Computed values

B20 NiSi, (210) facet, nonmagnetic calculation; PBEsol; work function: 4.8 eV [experiment: NiSi (Pnma): work function 4.82 eV]
Rh₆CuGa₅ [Cmmm], (100) facet; r2SCAN; work function: 4.8 eV
Sc₃IrSi₃ [Pnma], (101) facet; r2SCAN; work function: 3.6 eV
TiWB [Cmcm], (151) facet; r2SCAN; work function: 3.8 eV
Zr₂V₂C₃ [C2/m], (201) facet; r2SCAN; work function: 3.7 eV
Sr₃Ga₂Si₂ [Immm], (001) facet; r2SCAN; work function: 1.8 eV
HfPt₃ [Pmmn], (001) facet; r2SCAN; work function: 5.3 eV
In2Te [P-3m1], (10-10) surface; r²SCAN+rVV10; work function: 3.9 eV
PrNiGe₂ [Cmcm], (111) facet, nonmagnetic calculation; r2SCAN; work function: 4.0 eV
Sc₂Zr [C2/m], (201̄) facet; r2SCAN; work function: 3.9 eV
HfIrCu [Cmcm], (100) facet; r2SCAN; work function: 4.2 eV
CoNiGa₂ [Fm3̄m], (331) facet; r2SCAN; work function: 4.8 eV
Hf₅Sn₃ [P6₃/mcm], (213̄0) facet; r2SCAN; work function: 4.5 eV
Sn₅Se₇ [C2/m], (201̄) facet; r²SCAN+rVV10; work function: 4.5 eV
Hf5Hg3 [I4/mcm], (110) surface; r2SCAN; work function: 4.1 eV
Zr₃O [R3̄c], (112̄6) facet; r²SCAN+rVV10; work function: 3.3 eV